Simulation summary

formula, symmetry, theory, volume [Å³ per atom]
Ca2O11Si3Sn3, P-6, r2SCAN+rVV10, 14.7
Na2O2Y, P-3m1, r2SCAN+rVV10, 17.6